Simulation summary

| crystal | system | theory | remark | result |
|---|---|---|---|---|
| α-cristobalite SiO2(101) with a single-silanol density of 4.9 nm⁻² | band of the O-H stretch of weakly hydrogen-bonded OH bonded to Hf and Si (one mode per cell) at the reacting site after the step O-HfCl3* + N2H4 → O-HfCl2(NHNH2)* + HCl (earlier: HfCl4 binds at O-H and loses Cl as HCl), lateral cell size 1.6 nm² | r2SCAN+rVV10 | the product may have lower forms | mean length of the bonds involved in the stretch 0.973 Å; bond-parallel Cartesian force constant k∥ between the two bonded atoms 44.8 eV/Å²; dHB(H···O) 2.42 Å |
| otherwise H-covered Si(001)-2×1 | band of the antisymmetric Sn-H stretch of SnH3 bonded to Ge (2 modes per cell) at the reacting site after the step SnH4(g) → SnH3* + H* (at the two atoms of one dimer (bare Ge and bare Ge)), 2.4 nm² cell | rev-vdW-DF2 | the product may have lower forms | mean length of the bonds involved in the stretch 1.725 Å |